Calculated properties

Formula & System & Theory & Remark & Result \\
\hline
amorphous WO3 with 4.1 OH per nm² (a model of tungsten's native oxide) & reaction [C2H3O2]* + Ru(EtCp)2 → EtCp* + [C2H3O2]Ru(EtCp) (Ru(EtCp)2 = bis(ethylcyclopentadienyl)ruthenium) at a full inhibitor layer of acetic acid (bound by AcOH + OH* → C2H3O2* + H2O; 3.4 per nm²), 1.46 nm² cell, gas at 10 Pa & transition-state theory on r²SCAN+rVV10 & not checked against measurements; from a constrained structure, not a true saddle; one patch of a glass that a learned potential made; with estimated vibrations & log10 of the prefactor of the reaction from the adsorbed state in s⁻¹ at 250 °C 13.2; base-10 logarithm of the unimolecular rate constant from the adsorbed state in s⁻¹ at 250 °C -15.8 \\
clean W(110) & reaction HfCp(NMe2)3 → Hf(C5H5)(NMe2)2* + NMe2* (HfCp(NMe2)3 = (cyclopentadienyl)tris(dimethylamido)hafnium) at a full inhibitor layer of trimethoxy(propyl)silane (bound by Si(nPr)(OMe)3 → SiC5H13O2* + CH2O* + ½ H2; 2.0 per nm²), A = 1.48 nm², P = 10 Pa & transition-state theory on r²SCAN+rVV10 & not checked against measurements; from a constrained structure, not a true saddle; the inhibitors move aside, over an unknown barrier; with estimated vibrations & log10 of the prefactor of the reaction from the adsorbed state in s⁻¹ at 250 °C 8.2; base-10 logarithm of the unimolecular rate constant from the adsorbed state in s⁻¹ at 250 °C -30.4 \\
amorphous HfO2 film surface with an areal OH density of 6.7/nm² & reaction [C6H6N]* + HfCp(NMe2)3 → NMe2* + [C6H6N]Hf(C5H5)(NMe2)2 (HfCp(NMe2)3 = (cyclopentadienyl)tris(dimethylamido)hafnium) at a full inhibitor layer of aniline (bound by aniline + OH* → C6H6N* + H2O; 4.2 per nm²), A = 1.19 nm², P = 10 Pa & transition-state theory on r²SCAN+rVV10 & not checked against measurements; from a constrained structure, not a true saddle; one patch of a glass that a learned potential made; with estimated vibrations & log10 of the prefactor of the reaction from the adsorbed state in s⁻¹ at 250 °C 8.1; base-10 logarithm of the unimolecular rate constant from the adsorbed state in s⁻¹ at 250 °C -25.1 \\
methylated a-SiO2 slab modeling SiOCH, bearing 2.8 Si-CH3 groups and 1.4 OH groups per nm² & reaction [C4H12NSi]* + RuCpEt(CO)2 → [C4H12NSi]Ru(C5H5)Et(CO)* + CO (RuCpEt(CO)2 = dicarbonyl(cyclopentadienyl)(ethyl)ruthenium) at a full inhibitor layer of bis(dimethylamino)dimethylsilane (bound by SiMe2(NMe2)2 + H* → SiC4H12N* + C2H7N; 0.7 per nm²), A = 1.45 nm², P = 10 Pa & transition-state theory on r²SCAN+rVV10 & not checked against measurements; from a constrained structure, not a true saddle; one patch of a glass that a learned potential made; the slab may have a lower form; with estimated vibrations & log10 of the prefactor of the reaction from the adsorbed state in s⁻¹ at 250 °C 12.4; base-10 logarithm of the unimolecular rate constant from the adsorbed state in s⁻¹ at 250 °C -11.2 \\
clean Mo(110) & reaction Mo(PhEt)2 → Mo(PhEt)* + PhEt* (Mo(PhEt)2 = bis(ethylbenzene)molybdenum) at a full inhibitor layer of aniline (bound by aniline → C6H6N* + ½ H2; 2.6 per nm²), A = 1.54 nm², P = 10 Pa & transition-state theory on r²SCAN+rVV10 & not checked against measurements; from a constrained structure, not a true saddle; its electronic state is in doubt; the inhibitors move aside, over an unknown barrier; with estimated vibrations & log10 of the prefactor of the reaction from the adsorbed state in s⁻¹ at 250 °C 13.7; base-10 logarithm of the unimolecular rate constant from the adsorbed state in s⁻¹ at 250 °C -47.7 \\
hydroxylated m-ZrO2(-111), bridging OH coverage 4.5 nm⁻² & reaction Ru(tmm)(CO)3 → Ru(tmm)(CO)2* + CO (Ru(tmm)(CO)3 = tricarbonyl(trimethylenemethane)ruthenium) at a full inhibitor layer of bis(dimethylamino)dimethylsilane (bound by SiMe2(NMe2)2 + H* → SiC4H12N* + C2H7N; 2.3 per nm²), A = 1.33 nm², P = 10 Pa & transition-state theory on r²SCAN+rVV10 & not checked against measurements; from a constrained structure, not a true saddle; the reference layer relaxed to a lower form; with estimated vibrations & log10 of the prefactor of the reaction from the adsorbed state in s⁻¹ at 250 °C 12.9; base-10 logarithm of the unimolecular rate constant from the adsorbed state in s⁻¹ at 250 °C -43.5 \\
amorphous Si3N4 with 4.3 NH2 and 4.3 NH per nm² & reaction N-H* + Mo(NtBu)2(NMe2)2 → N-Mo(NtBu)(NHtBu)(NMe2)2* (Mo(NtBu)2(NMe2)2 = bis(tert-butylimido)bis(dimethylamido)molybdenum), 2.33 nm² cell, gas at 10 Pa & transition-state theory on r²SCAN+rVV10 & this method missed its lab check on sticking probabilities; a lower path may exist; its edge-sharing tetrahedra may be unusually reactive; one patch of a glass that a learned potential made; the slab has a lower form; with estimated vibrations & log10 of the prefactor of the reaction from the adsorbed state in s⁻¹ at 250 °C 10.0; base-10 logarithm of the unimolecular rate constant from the adsorbed state in s⁻¹ at 250 °C -3.7 \\
model native oxide of Cu: Cu2O(100), bridging OH coverage 5.6 per nm² & reaction Ru(acac)2(CO)2 → Ru(acac)2(CO)* + CO (Ru(acac)2(CO)2 = bis(acetylacetonato)dicarbonylruthenium), A = 1.43 nm², P = 10 Pa & transition-state theory on r²SCAN+rVV10 & this method missed its lab check on sticking probabilities; with estimated vibrations & log10 of the prefactor of the reaction from the adsorbed state in s⁻¹ at 250 °C 11.7; base-10 logarithm of the unimolecular rate constant from the adsorbed state in s⁻¹ at 250 °C -3.1 \\
clean Cu(111) & reaction [C5H7O2]* + Ta(NMe2)5 → NMe2* + [C5H7O2]Ta(NMe2)4* (Ta(NMe2)5 = pentakis(dimethylamido)tantalum) at a full inhibitor layer of acetylacetone (enol) (bound by Hacac → C5H7O2* + ½ H2; 2.7 per nm²), A = 1.48 nm², P = 10 Pa & transition-state theory on r²SCAN+rVV10 & not checked against measurements; from a constrained structure, not a true saddle; with estimated vibrations & log10 of the prefactor of the reaction from the adsorbed state in s⁻¹ at 250 °C 14.1; base-10 logarithm of the unimolecular rate constant from the adsorbed state in s⁻¹ at 250 °C 0.1 \\
clean (010) surface of orthorhombic NiSi (Pnma, b < a and b < c) & reaction SiMe3(NMe2) → SiMe3* + NMe2* (SiMe3(NMe2) = (dimethylamino)trimethylsilane), A = 1.13 nm², P = 10 Pa & transition-state theory on r²SCAN+rVV10 & this method missed its lab check on sticking probabilities; the slab has a lower form & log10 of the prefactor of the reaction from the adsorbed state in s⁻¹ at 250 °C 11.8; base-10 logarithm of the unimolecular rate constant from the adsorbed state in s⁻¹ at 250 °C 2.5 \\
Si(100)-(2×1), with one H on each dimer atom & reaction SnCl4 → SnCl3* + Cl*, 1.18 nm² cell, gas at 10 Pa & transition-state theory on r²SCAN+rVV10 & this method missed its lab check on sticking probabilities; with estimated vibrations & log10 of the prefactor of the reaction from the adsorbed state in s⁻¹ at 250 °C 12.3; base-10 logarithm of the unimolecular rate constant from the adsorbed state in s⁻¹ at 250 °C -4.2 \\
amorphous Al2O3 with 7.2 OH per nm² & reaction Mo(CO)6 → Mo(CO)5* + CO at a full inhibitor layer of butanoic acid (bound by nPrCOOH + OH* → C4H7O2* + H2O; 4.5 per nm²), less one molecule per cell,, 1.11 nm² cell, gas at 10 Pa & transition-state theory on r²SCAN+rVV10 & not checked against measurements; an unconfirmed saddle; one patch of a glass that a learned potential made; the reference layer relaxed to a lower form; the slab has a lower form; with estimated vibrations & log10 of the prefactor of the reaction from the adsorbed state in s⁻¹ at 250 °C 11.4; base-10 logarithm of the unimolecular rate constant from the adsorbed state in s⁻¹ at 250 °C -7.4 \\
amorphous MoO3 with 4.1 OH per nm² (a model of molybdenum's native oxide) & reaction [C6H5N]H* + MoO2Cl2 → [C6H5N]MoO2Cl* + HCl at a full inhibitor layer of aniline (bound by aniline + OH* → C6H6N* + H2O; 2.7 per nm²), less one molecule per cell,, 1.46 nm² cell, gas at 10 Pa & transition-state theory on r²SCAN+rVV10 & not checked against measurements; a structure isn't fully relaxed; from a constrained structure, not a true saddle; one patch of a glass that a learned potential made; with estimated vibrations & log10 of the prefactor of the reaction from the adsorbed state in s⁻¹ at 400 °C 13.2; base-10 logarithm of the unimolecular rate constant from the adsorbed state in s⁻¹ at 400 °C 1.1 \\
amorphous TiO2 with 4.1 OH per nm² & reaction [C4H9S]* + HfCl4 → Cl* + [C4H9S]HfCl3* at a full inhibitor layer of butanethiol (bound by BuSH + OH* → C4H9S* + H2O; 2.7 per nm²), less one molecule per cell,, 1.46 nm² cell, gas at 10 Pa & transition-state theory on r²SCAN+rVV10 & not checked against measurements; from a constrained structure, not a true saddle; one patch of a glass that a learned potential made; the constraint may raise the top; the top lies beyond the product, and no barrier on the way was located; with estimated vibrations & log10 of the prefactor of the reaction from the adsorbed state in s⁻¹ at 250 °C 13.1 \\
TiN(100) (clean surface) & reaction [C2H6N]* + Ru(PhEt)(Et-chd) → [C2H6N]Ru(PhEt)* + Et-chd (Ru(PhEt)(Et-chd) = (1-ethyl-1,4-cyclohexadiene)(ethylbenzene)ruthenium) at a full inhibitor layer of bis(dimethylamino)dimethylsilane (bound by SiMe2(NMe2)2 → SiC4H12N* + C2H6N*; 1.1 per nm²), A = 1.78 nm², P = 10 Pa & transition-state theory on r²SCAN+rVV10 & not checked against measurements; from a constrained structure, not a true saddle; its electronic state is in doubt; with estimated vibrations & log10 of the prefactor of the reaction from the adsorbed state in s⁻¹ at 250 °C 13.9; base-10 logarithm of the unimolecular rate constant from the adsorbed state in s⁻¹ at 250 °C -14.9 \\
bare Ru(0001) & reaction [C5H14NSi]* + HfCl4 → Cl* + [C5H14NSi]HfCl3* at a full inhibitor layer of (dimethylamino)trimethylsilane (bound by SiMe3(NMe2) → SiC5H14N* + ½ H2; 1.9 per nm²), 1.57 nm² cell, gas at 10 Pa & transition-state theory on r²SCAN+rVV10 & not checked against measurements; with estimated vibrations & log10 of the prefactor of the reaction from the adsorbed state in s⁻¹ at 250 °C 12.6; base-10 logarithm of the unimolecular rate constant from the adsorbed state in s⁻¹ at 250 °C 1.9 \\
clean Pt(111) & reaction MoCp2H2 → MoH(C5H5)2* + H* (MoCp2H2 = bis(cyclopentadienyl)dihydridomolybdenum), A = 1.07 nm², P = 10 Pa & transition-state theory on r²SCAN+rVV10 & this method missed its lab check on sticking probabilities; its electronic state is in doubt; the adsorbed molecule has a nearly broken bond; with estimated vibrations & log10 of the prefactor of the reaction from the adsorbed state in s⁻¹ at 250 °C 13.7; base-10 logarithm of the unimolecular rate constant from the adsorbed state in s⁻¹ at 250 °C 3.8 \\